Q: What does DFT-PBEsol give for As-site Ga (Ga_{As}) in orthorhombic AsNiPt5 (space group No. 47) (1 out of 4)?
A: The a is 3.854 Å, the unit-cell parameter b is 3.847 Å, the c-axis lattice parameter is 7.158 Å, the mean dopant–neighbour distance over the 8 closest atoms is 2.535 Å and the relative change in volume per atom is -0.156 %.

Task: estimate the DFT-r2SCAN result for a neutral Ni vacancy (V_{Ni}) in orthorhombic NiPd2Se4 (space group No. 74) (28-atom supercell).
Answer: DOS within ~0.4 eV of E_F 0.548 states/eV per atom

Q: What does DFT-HSE06 give for a neutral Ba vacancy in BaPd2Al (space group R-3m) (52-atom cell)?
A: The DOS within ~0.4 eV of E_F is 0.395 states/eV per atom.

Q: What does HSE03 give for Ti-site Nb (Nb_{Ti}) (next to 1 Pd and 13 Ti) in tetragonal PdTi4 (space group No. 139) (1 out of 20)?
A: The DOS within ~0.4 eV of E_F is 0.880 states/eV per atom.

Task: estimate the PET-MAD-S 1.6 (machine-learned potential) result for orthorhombic Mo2Ta2W (space group No. 42).
Answer: formation energy per atom -0.07 eV atom⁻¹

Q: What does r2SCAN+rVV10 give for a neutral Zr vacancy (V_{Zr}) (next to 6 Se) in trigonal PtSe2Te2Zr (space group No. 156) (36-atom supercell)?
A: The mean outward displacement of first-shell atoms from the defect site is 0.068 Å and the largest displacement magnitude among host-lattice atoms is 0.517 Å.

Task: estimate the DFT-HSE06 result for the (111) surface of cubic Br6PoRb2 (space group No. 225) (t_film = 18.7 Å).
Answer: calculated smallest direct gap 3.509 eV

Task: estimate the MS1 result for the (100) surface of tetragonal BiGa2Sn2 (space group No. 127) (t_film = 12.8 Å) (remark: doubtful: it includes the strain energy of another functional's geometry).
Answer: surface formation energy 0.36 J m-2

Q: What does DFT-r2SCAN give for Ge-site As (As_{Ge}) (next to 3 Ge and 1 Si) in orthorhombic GeSi (space group No. 36) (1 out of 18)?
A: The substitutional energy is 0.40 eV.

Task: estimate the HSE03 result for the (010) surface of orthorhombic CaMg5Pt6 (space group No. 65) (t_film = 19.1 Å).
Answer: E_vac − E_F 3.97 eV

Task: estimate the DFT-HSE06 result for cubic H6Rb3Rh (space group No. 225).
Answer: calculated E_gap 4.53 eV

Task: estimate the r2SCAN+SOC result for trigonal N3Sc2Zr (space group No. 164).
Answer: DOS within ~0.4 eV of E_F 0.171 states/eV per atom

Q: What does DFT (LDA) give for Ba substituting for Ca (18-fold site) in Ca3Mg7In4 (space group P-1) (1 in 6) (remark: doubtful: it includes the strain energy of another functional's geometry)?
A: The substitutional energy is -0.04 eV.

Q: What does DFT-r2SCAN give for Be substituting for Mg in MgCd3S4 (space group P-4m2) (1 in 4)?
A: The a is 4.086 Å, the c-axis lattice parameter is 11.52 Å, the mean dopant–neighbour distance over the 4 closest atoms is 2.180 Å and the relative change in volume per atom is -2.629 %.

Q: What does HISS give for the (001) surface of MgMnF4 (space group C2/c) (3.6 Å film)?
A: The total magnetic moment per atom is 0.83 Bohr magnetons per atom.

Task: estimate the vdW-DF3-opt1 result for neutral antisite Ge on the Ca sublattice (Ge_{Ca}) in tetragonal CaGeN (space group No. 129) (24-atom supercell).
Answer: DOS within ~0.4 eV of E_F 0.169 states/eV per atom

Task: estimate the DFT-r2SCAN result for the (10-10) surface of YAgAl4Ge2 (space group R-3m) (6.1 Å film).
Answer: surface formation energy 1.23 J m-2

Q: What does DFT-PBEsol give for the (10-10) surface of wurtzite CdTe (t_film = 4.0 Å)?
A: The VBM depth below vacuum is 5.33 eV.
When CdTe (F-43m) is measured, the ionisation energy is 5.9 eV (sum of gap and electron affinity).

Task: estimate the DFT-HSE06 result for monoclinic O8P2RuSr (space group No. 12).
Answer: formation energy per atom -2.26 eV atom⁻¹

Task: estimate the DFT-HSE06 result for neutral antisite Mg on the Gd sublattice (Mg_{Gd}) in cubic GdMg3 (space group No. 225) (32-atom supercell) (remark: not the ground state).
Answer: DOS within ~0.4 eV of E_F 0.370 states/eV per atom, spin polarization ratio near the Fermi energy -2.25 %, net magnetic moment of the simulation cell (spin only) 52.26 Bohr magnetons and maximum spin magnetic moment on a single atom 7.021 Bohr magnetons

Q: What does DFT-r2SCAN give for eta-Fe5Si3?
A: The maximum spin magnetic moment on a single atom is 2.326 Bohr magnetons.
As measured, Fe5Si3 (P63/mcm) has an ordered moment of 1.05 μB (Mn5Si3 type, for Fe, one of two inequivalent Fe sites).

Q: What does DFT (LDA) give for rhombohedral HgSeTe3Zn3 (space group No. 160) (remark: doubtful: it includes the strain energy of another functional's geometry)?
A: The formation energy per atom is -0.25 eV atom⁻¹.

Q: What does DFT-PBEsol give for O-site Br (Br_{O}) (site 2 of 6) in monoclinic O6Sc3Zr (space group No. 11) (1 out of 24)?
A: The substitutional energy is 6.66 eV.

Q: What does MVS give for a sheet of LiO2Cl (space group P42/ncm) (3 layers)?
A: The VBM depth below vacuum is 4.97 eV.

Task: estimate the DFT-r2SCAN result for the (11-20) surface of hexagonal AsC2Hf4Te (space group No. 187) (t_film = 6.9 Å).
Answer: E_vac − E_F 3.99 eV

Task: estimate the MACE-MPA-0 (machine-learned potential) result for hexagonal AuC2Nb4Si (space group No. 187) (remark: without LO-TO splitting).
Answer: highest-frequency Γ mode without LO–TO splitting 487 1/cm

Task: estimate the rMS-RPBEl result for a two-dimensional crystal of tetragonal SeTa2 (space group No. 129) (2-layer).
Answer: DOS within ~0.2 eV of E_F 0.664 states/eV per atom

Q: What does PET-MAD-S 1.6 (machine-learned potential) give for a neutral Sn vacancy (V_{Sn}) (site 2 of 3) in orthorhombic Ge5Sn3 (space group No. 25) (32-atom cell, Sn-rich growth conditions)?
A: The E_form is 1.57 eV.

Q: What does HISS give for Al-site Zn (Zn_{Al}) in Heusler AlCu2Ti (1 out of 8)?
A: The DOS within ~0.4 eV of E_F is 0.294 states/eV per atom.

Task: estimate the PBEsol+D3 result for the (010) surface of orthorhombic CSi (space group No. 38) (t_film = 12.6 Å) (remark: doubtful: it includes the strain energy of another functional's geometry).
Answer: surface formation energy 2.67 J m-2
In the lab, CSi (hexagonal, P63mc) shows a mean surface energy of 3 J/m².

Q: What does DFT-r2SCAN give for tetragonal FeNi2Rh (space group No. 139)?
A: The DOS within ~0.2 eV of E_F is 0.434 states/eV per atom, the mean Fermi velocity ⟨v_F⟩ is 4.479 10⁵ m/s, the spin polarization ratio near the Fermi energy is -25.61 %, the Voigt–Reuss–Hill shear modulus is 97.06 GPa, the E_VRH is 253.7 GPa and the C11 is 287.3 GPa.

Q: What does TM give for tetragonal CdCs2GeTe4 (space group No. 121)?
A: The m_h* (harmonic average over directions) is 0.581 m0.